Computed values

crystal; space group; case; functional; mean atomic volume [A^3/atom]
SnGe3C2; P3m1; pressure: 7.5 GPa; DFT (LDA); 15.7
ScAlN2; Pmmn; -; DFT (r2SCAN); 9.9